crystal; symmetry; system; method; remark; result
gas-phase dissociative ionization e⁻ + AlHMe → AlH⁺ + CH3 + 2 e⁻; -; -; r2SCAN-D4//ωB97X-D3(BJ); not checked against measurements; thermochemical threshold energy at 0 K 10.11 eV
LiF(100) surface; -; reaction Li* + F* + H2(g) → Li vacancy + LiH(g) + HF(g) at a top Li atom (originally bonded to 5 F), cell area 1.18 nm²; RPBE//r2SCAN+rVV10; r2SCAN+rVV10 missed its lab check on which materials etch; overall reaction energy per atom removed 5.33 eV
CF₃C(O)CC(CF₃)O adsorbed on Al-terminated theta-CuAl₂(001); -; -; optB88-vdW//rev-vdW-DF2; the same calculation in rev-vdW-DF2 missed its lab check; formation energy (against H2O(g), CH4(g), HF(g) and H2(g)) 6.71 eV
rutile-type TiO₂ with 4 substitutional Al on the Ti sublattice and 2 vacancies on the O sublattice per 12-formula-unit cell; -; one quasi-random cell, stress-free, space group Pm, the ideal rutile cell's axes a ≤ b; r2SCAN+rVV10; not checked against measurements; "lattice constant a 4.532 Å; lattice constant b 4.532 Å; lattice constant c 2.935 Å; volume per formula unit 30.10 Å³; largest deviation of a cell angle from 90° 2.9 degrees"
quartz (SiO₂); No. 154; Ag at an interstitial site (Agᵢ), total spin moment of 1 μB in the 0 charge state and 0 μB in the -1 charge state, with a metastable structure in the -1 charge state; HISS; "one charge is never the lowest (negative U); this method missed its lab check"; "transition level above valence band (0/-1) 6.74 eV; transition level below conduction band (0/-1) 2.24 eV"
TiN(001)/a-ZrO₂/TiN(001) stack with 5.2 extra O atoms per nm²; -; model's 23 N atoms bonded to five Ti in the electrode in a stack; PBEsol on r2SCAN geometries; "atoms' shifts narrowly missed their lab check; one small model of the interface"; "mean initial-state N 1s binding-energy shift (relative to the mean line inside the electrode) -0.74 eV; lowest initial-state N 1s binding-energy shift (relative to the mean line inside the electrode) -0.88 eV; highest initial-state N 1s binding-energy shift (relative to the mean line inside the electrode) -0.39 eV"
initially bare amorphous InGaZnO₄ slab with 7.7 O/nm² removed and 2 F added in place of each; -; removal of one surface atom as ZnF2(g), cell area 1.16 nm²; HSE06//r2SCAN+rVV10; "not checked against measurements; a rebuilt layer, which a real surface needn't reach; an upper bound; one patch of a glass that a learned potential made"; removal energy (at the easiest site found, with any ligands taken from the surface) 2.95 eV
zinc-blende SiC; -; Au at an interstitial site (Auᵢ), defect charge of +1; PBEsol; from a small supercell, whose images affect the defect strongly; "on-site force constant of Au (softest direction) 4.3 eV/Å²; on-site force constant of Au (intermediate direction) 18.8 eV/Å²; on-site force constant of Au (stiffest direction) 26.1 eV/Å²"
diamond-cubic Ge; No. 227; vacancy–F defect pair (Vac_Ge–Fᵢ), total spin moment of 1 μB in the 0 charge state and 2 μB in the -1 charge state; HSE06; "the spin is unsure; such energies were too low in their lab check"; "vertical emission energy if radiative (electron capture at charge 0) 0.36 eV; vertical photoionization energy (electron release from charge -1) 0.58 eV; vertical emission energy if radiative (hole capture at charge -1) 0.21 eV; vertical photoionization energy (hole release from charge 0) 0.43 eV"
wurtzite ZnO; P63mc; vacancy on O's site, neutral, 1e20 defects/cm³, averaged over directions; HSE06 (partly with r2SCAN force constants) + T-matrix and Boltzmann transport; "the same calculation in r2SCAN missed its lab check; a lower structure may have been missed; this charge state may not be the stable one"; "reduction of the lattice thermal conductivity at 300 K 32 %; added thermal resistivity at 300 K 8.7 m K/kW"
alpha-PdCl₂(110); -; reaction Pd* + 2 Cl* + PMe3(g) → Pd vacancy + PdCl2(PMe3)(g) at a top Pd atom (originally bonded to 4 Cl), cell area 1.55 nm²; RPBE//r2SCAN+rVV10; not checked against measurements; overall reaction energy per atom removed -0.23 eV
amorphous TiO2 with 4.1 OH per nm²; -; "reaction O-H* + Ru(tmm)(CO)3 → O-Ru(CO)3(tmm·H)* (Ru(tmm)(CO)3 = tricarbonyl(trimethylenemethane)ruthenium) at a full inhibitor layer of bis(dimethylamino)dimethylsilane (bound by SiMe2(NMe2)2 + H* → SiC4H12N* + C2H7N; 2.0 per nm²), less one molecule per cell,, 1.46 nm² cell, gas at 10 Pa"; transition-state theory on ωB97M-V//r2SCAN+rVV10; "not checked against measurements; one patch of a glass that a learned potential made; with estimated vibrations"; "Arrhenius activation energy of the reaction from the adsorbed state (250 °C) 1.42 eV; log10 of the rate constant of the reaction from the adsorbed state in s⁻¹ (250 °C) -0.9; log10 of the reverse rate constant in s⁻¹ (250 °C) -0.2; log10 of the forward rate per site in s⁻¹, ignoring the reverse reaction (250 °C) -7.0"
gas-phase reaction ScHCl2 → ScCl2 + H; -; -; a collision-limit estimate on PBE0-D3(BJ); not checked against measurements; "log10 of an upper bound on the high-pressure rate constant in s⁻¹ (200 °C) -14.4; log10 of an upper bound on the high-pressure rate constant in s⁻¹ (300 °C) -9.1; log10 of an upper bound on the high-pressure rate constant in s⁻¹ (400 °C) -5.3"
Ta; No. 229; uniaxial tension along [100] superimposed on a constant hydrostatic pressure of 8 GPa, other stress components relaxed, stress and strain relative to the hydrostatic state; r²SCAN; -; "true tensile stress (at 15% tensile strain) 15.5 GPa; true tensile stress (at 16.5% tensile strain) 15.8 GPa; true tensile stress (at 17.5% tensile strain) 15.7 GPa; true tensile stress (at 18.1% tensile strain) 15.4 GPa; true tensile stress (at 18.8% tensile strain) 14.9 GPa; true tensile stress (at 20% tensile strain) 14.0 GPa"
YCd₃; No. 225; -; PBEsol + Boltzmann transport with electron-phonon scattering; the same calculation in r2SCAN missed its lab check on Hall coefficients for a constant mean free path; "ordinary weak-field Hall coefficient at 295 K (negative if electron-like) -4.51 ×10⁻¹⁰ m³/C; phonon-limited Hall mobility at 295 K 32 cm²/(V s)"
P21/c monoclinic phase of HfO₂ with Cr dopants at 6.25% of cation sites and charge-neutralizing O vacancies at 1.56% of sites; -; zero stress, one Hf₃₀Cr₂O₆₃ special quasirandom structure (SQS); r2SCAN+rVV10; -; "mean Born effective charge of Cr 3.37 e; mean Born effective charge of Hf 5.12 e; mean Born effective charge of O -2.55 e"